ScGa2AlS6 [C2/c]
functional: r²SCAN
bulk modulus: 79 GPa